{"formula": "HfZn3S5", "sg": "Pm, No. 6", "xc": "r²SCAN+rVV10", "E_f [eV/atom]": -1.15}